Calculated properties

crystal & system & method & remark & result \\
\hline
reaction Ir(cod)(Cp)* → Ir(Cp)* + cod* on Ir(211) & cod: 1,5-cyclooctadiene & harmonic transition-state theory on r2SCAN+rVV10//rev-vdW-DF2 & the same calculation in rev-vdW-DF2 missed its lab check on barriers; a lower path, on which other bonds change too, may exist; only an estimate, as no saddle converged & log10 k_fwd (s⁻¹) at 200 °C -28.4; log10 k_fwd (s⁻¹) at 300 °C -20.8; log10 k_fwd (s⁻¹) at 400 °C -15.5; log10(k_rev/s⁻¹) at 300 °C, per site at unit coverages -54.9; common logarithm of the reaction probability per molecule striking the surface from the gas at 300 °C -16.5 \\
CHCHCHCHCH* + O* → CHCHCHCHC* + OH* step on the (0001) surface of Ru & - & harmonic transition-state theory on r2SCAN+rVV10//rev-vdW-DF2 & the same calculation in rev-vdW-DF2 missed its lab check on barriers & base-10 logarithm of the per-site forward rate constant in s⁻¹ at 200 °C and unit coverages -1.9; base-10 logarithm of the per-site forward rate constant in s⁻¹ at 300 °C and unit coverages 0.8; base-10 logarithm of the per-site forward rate constant in s⁻¹ at 400 °C and unit coverages 2.7; log10(k_rev/s⁻¹) at 300 °C, per site at unit coverages 3.0 \\
reaction Al(N(CH3)3)* → Al* + N(CH3)3* on Rh(111) precovered with 11.9 AlF per nm² & in-plane cell area 1.01 nm² & harmonic transition-state theory on optB88-vdW//rev-vdW-DF2 & the same calculation in rev-vdW-DF2 missed its lab check on clean surfaces' barriers; the layer rearranges into a higher form than its reference, and a lower one may exist; the search may have missed a lower arrangement of the layer; only an estimate, as no saddle converged & log10 k_fwd (s⁻¹) at 200 °C 10.4; log10 k_fwd (s⁻¹) at 300 °C 11.0; log10 k_fwd (s⁻¹) at 400 °C 11.4; log10(k_rev/s⁻¹) at 300 °C, per site at unit coverages 10.2 \\
the reaction Ta(N(CH3)2)4(NH3)* → Ta(N(CH3)2)4* + NH3* on N-terminated ε-TaN(10-11) & - & harmonic transition-state theory on rev-vdW-DF2 & this method missed its lab check on barriers & log10 k_fwd (s⁻¹) at 200 °C 8.7; log10 k_fwd (s⁻¹) at 300 °C 9.6; log10 k_fwd (s⁻¹) at 400 °C 10.1; log10(k_rev/s⁻¹) at 300 °C, per site at unit coverages -5.4 \\
reaction Al(C2H5)F2* → AlF2* + C2H5* on Al-terminated γ-TiAl(110) & - & harmonic transition-state theory on optB88-vdW//rev-vdW-DF2 & the same calculation in rev-vdW-DF2 missed its lab check on barriers; no saddle was found on the path & log10 k_fwd (s⁻¹) at 200 °C 7.4; log10 k_fwd (s⁻¹) at 300 °C 8.6; log10 k_fwd (s⁻¹) at 400 °C 9.4; log10(k_rev/s⁻¹) at 300 °C, per site at unit coverages 12.6; common logarithm of the reaction probability per molecule striking the surface from the gas at 300 °C 0.0 \\
reaction Ti(CH3CH(CH3)O)3(NH)* → Ti(CH3CH(CH3)O)2(NH)* + CH3CH(CH3)O* on N/Ti-terminated TiN(100) & - & harmonic transition-state theory on rev-vdW-DF2 & this method missed its lab check on barriers & log10 k_fwd (s⁻¹) at 200 °C -1.2; log10 k_fwd (s⁻¹) at 300 °C 1.2; log10 k_fwd (s⁻¹) at 400 °C 3.0; log10(k_rev/s⁻¹) at 300 °C, per site at unit coverages 7.5 \\
the reaction BH2OCH(CH2N(CH3)2)(CH3)* → BHOCH(CH2N(CH3)2)(CH3)* + H* on Ni(111) & - & harmonic transition-state theory on optB88-vdW//rev-vdW-DF2 & the same calculation in rev-vdW-DF2 missed its lab check on barriers & log10 k_fwd (s⁻¹) at 200 °C 13.0; log10 k_fwd (s⁻¹) at 300 °C 13.1; log10 k_fwd (s⁻¹) at 400 °C 13.1; log10(k_rev/s⁻¹) at 300 °C, per site at unit coverages 9.2; common logarithm of the reaction probability per molecule striking the surface from the gas at 300 °C 0.0 \\
the reaction SiHF2* → SiHF* + F* on Ru/Si-terminated CsCl-type RuSi(110) & - & harmonic transition-state theory on optB88-vdW//rev-vdW-DF2 & the same calculation in rev-vdW-DF2 missed its lab check on barriers & log10 k_fwd (s⁻¹) at 200 °C 1.4; log10 k_fwd (s⁻¹) at 300 °C 3.5; log10 k_fwd (s⁻¹) at 400 °C 4.9; log10(k_rev/s⁻¹) at 300 °C, per site at unit coverages 10.0 \\
the reaction CH3NHCH2* → CH3NHCH* + H* on Mo(110) & - & harmonic transition-state theory on optB88-vdW//rev-vdW-DF2 & the same calculation in rev-vdW-DF2 missed its lab check on barriers & log10 k_fwd (s⁻¹) at 200 °C 8.0; log10 k_fwd (s⁻¹) at 300 °C 8.9; log10 k_fwd (s⁻¹) at 400 °C 9.5; log10(k_rev/s⁻¹) at 300 °C, per site at unit coverages 5.1 \\
the reaction cyclo[CH2CHCHCHCHCH]* → C6H6* + H* on Si-terminated C49-TiSi2(021) (axes a < c < b) & - & harmonic transition-state theory on r2SCAN+rVV10//rev-vdW-DF2 & the same calculation in rev-vdW-DF2 missed its lab check on barriers; the surface itself rearranges & log10 k_fwd (s⁻¹) at 200 °C 3.1; log10 k_fwd (s⁻¹) at 300 °C 5.2; log10 k_fwd (s⁻¹) at 400 °C 6.6 \\
NH2(a) + O(a) → NH(a) + OH(a) on tetragonal MoSi2(112) (Si-terminated) & - & harmonic transition-state theory on rev-vdW-DF2 & this method missed its lab check on barriers; a much lower path may exist & base-10 logarithm of the per-site forward rate constant in s⁻¹ at 200 °C and unit coverages 1.5; base-10 logarithm of the per-site forward rate constant in s⁻¹ at 300 °C and unit coverages 3.3; base-10 logarithm of the per-site forward rate constant in s⁻¹ at 400 °C and unit coverages 4.6; log10(k_rev/s⁻¹) at 300 °C, per site at unit coverages 3.3 \\
the reaction Al(C2H5)2(acac)* → Al(C2H5)(acac)* + C2H5* on Al/Ir-terminated IrAl(110) & acac: acetylacetonate & harmonic transition-state theory on optB88-vdW//rev-vdW-DF2 & the same calculation in rev-vdW-DF2 missed its lab check on barriers; a bond is so stretched that an adsorbate may be little more than its pieces & log10 k_fwd (s⁻¹) at 200 °C 9.7; log10 k_fwd (s⁻¹) at 300 °C 10.4; log10 k_fwd (s⁻¹) at 400 °C 10.8 \\
splitting of chemisorbed CH2C(CH2)N into adsorbed CH2C(CH)N and a hydrogen adatom on Al-terminated θ-CuAl2(001) & - & harmonic transition-state theory on rev-vdW-DF2 & this method missed its lab check on barriers; the surface itself rearranges & log10 k_fwd (s⁻¹) at 200 °C -6.0; log10 k_fwd (s⁻¹) at 300 °C -2.6; log10 k_fwd (s⁻¹) at 400 °C -0.3; log10(k_rev/s⁻¹) at 300 °C, per site at unit coverages 5.3 \\
fragmentation of adsorbed CoH(PF3)3 into CoH(PF3)2 and PF3 adspecies on Si-terminated CoSi2(111) & - & harmonic transition-state theory on r2SCAN+rVV10//rev-vdW-DF2 & the same calculation in rev-vdW-DF2 missed its lab check on barriers & log10 k_fwd (s⁻¹) at 200 °C 3.1; log10 k_fwd (s⁻¹) at 300 °C 5.0; log10 k_fwd (s⁻¹) at 400 °C 6.4; log10(k_rev/s⁻¹) at 300 °C, per site at unit coverages -7.0 \\
the reaction RuCl(CO)* → RuCl* + CO* on Al-terminated RuAl(100) precovered with 5.6 C per nm² & 1.07 nm² cell & harmonic transition-state theory on RPBE//rev-vdW-DF2 & the surface itself rearranges; the layer rearranges into a higher form than its reference, and a lower one may exist; the barrier may be too high, as the path starts above the reactants' lowest state; the barrier may be too low, as DFT didn't follow the whole path & log10 k_fwd (s⁻¹) at 200 °C -3.5; log10 k_fwd (s⁻¹) at 300 °C -0.6; log10 k_fwd (s⁻¹) at 400 °C 1.3; log10(k_rev/s⁻¹) at 300 °C, per site at unit coverages 0.0 \\
dissociation of H from adsorbed AlH2(N(CH3)2), leaving AlH(N(CH3)2)* with H* also adsorbed, on the Al/Rh-terminated (110) facet of RhAl & - & harmonic transition-state theory on RPBE//rev-vdW-DF2 & - & log10 k_fwd (s⁻¹) at 200 °C 12.9; log10 k_fwd (s⁻¹) at 300 °C 12.9; log10 k_fwd (s⁻¹) at 400 °C 13.0; log10(k_rev/s⁻¹) at 300 °C, per site at unit coverages 12.0; common logarithm of the reaction probability per molecule striking the surface from the gas at 300 °C 0.0 \\
CH* → C* + H* on Al/Ni-terminated NiAl(110) & - & harmonic transition-state theory on r2SCAN+rVV10//rev-vdW-DF2 & the same calculation in rev-vdW-DF2 missed its lab check on barriers & log10 k_fwd (s⁻¹) at 200 °C 2.8; log10 k_fwd (s⁻¹) at 300 °C 4.7; log10 k_fwd (s⁻¹) at 400 °C 6.0; log10(k_rev/s⁻¹) at 300 °C, per site at unit coverages 5.0 \\
the reaction CH2NCH2* → CH2NCH* + H* on Al/Co-terminated CoAl(110) & - & harmonic transition-state theory on r2SCAN+rVV10//rev-vdW-DF2 & the same calculation in rev-vdW-DF2 missed its lab check on barriers; the slab's lower magnetic state isn't used & log10 k_fwd (s⁻¹) at 200 °C 9.7; log10 k_fwd (s⁻¹) at 300 °C 10.2; log10 k_fwd (s⁻¹) at 400 °C 10.7; log10(k_rev/s⁻¹) at 300 °C, per site at unit coverages 6.0 \\
SiHBr3(ads) → SiBr3(ads) + H(ads) on Si-terminated tetragonal WSi2(112) & - & harmonic transition-state theory on optB88-vdW//rev-vdW-DF2 & the same calculation in rev-vdW-DF2 missed its lab check on barriers & log10 k_fwd (s⁻¹) at 200 °C 8.4; log10 k_fwd (s⁻¹) at 300 °C 9.1; log10 k_fwd (s⁻¹) at 400 °C 9.6; log10(k_rev/s⁻¹) at 300 °C, per site at unit coverages -2.8; common logarithm of the reaction probability per molecule striking the surface from the gas at 300 °C -2.6 \\
CH2N* → HCN* + H* on Ni/Si-terminated NiSi(111) & - & harmonic transition-state theory on RPBE//rev-vdW-DF2 & - & log10 k_fwd (s⁻¹) at 200 °C 0.1; log10 k_fwd (s⁻¹) at 300 °C 2.4; log10 k_fwd (s⁻¹) at 400 °C 4.1; log10(k_rev/s⁻¹) at 300 °C, per site at unit coverages 2.2 \\
dissociation of adsorbed Al(CH3)Cl into Al(CH3)* and Cl* on Al-terminated Al3Ta(110) & - & harmonic transition-state theory on optB88-vdW//rev-vdW-DF2 & the same calculation in rev-vdW-DF2 missed its lab check on barriers & log10 k_fwd (s⁻¹) at 200 °C 8.4; log10 k_fwd (s⁻¹) at 300 °C 9.4; log10 k_fwd (s⁻¹) at 400 °C 10.1; log10(k_rev/s⁻¹) at 300 °C, per site at unit coverages 13.1 \\
fragmentation of adsorbed CH2NH2 into CH2 and NH2 adspecies on Al-terminated Al3Ti(110) & - & harmonic transition-state theory on r2SCAN+rVV10//rev-vdW-DF2 & the same calculation in rev-vdW-DF2 missed its lab check on barriers & log10 k_fwd (s⁻¹) at 200 °C 0.8; log10 k_fwd (s⁻¹) at 300 °C 3.1; log10 k_fwd (s⁻¹) at 400 °C 4.7; log10(k_rev/s⁻¹) at 300 °C, per site at unit coverages -5.6 \\
AlH2(N(CH3)2)* → AlH2* + N(CH3)2* on Al/Sc-terminated Al3Sc(111) & - & harmonic transition-state theory on optB88-vdW//rev-vdW-DF2 & the same calculation in rev-vdW-DF2 missed its lab check on barriers & log10 k_fwd (s⁻¹) at 200 °C 5.4; log10 k_fwd (s⁻¹) at 300 °C 6.8; log10 k_fwd (s⁻¹) at 400 °C 7.7; log10(k_rev/s⁻¹) at 300 °C, per site at unit coverages 8.6; common logarithm of the reaction probability per molecule striking the surface from the gas at 300 °C 0.0 \\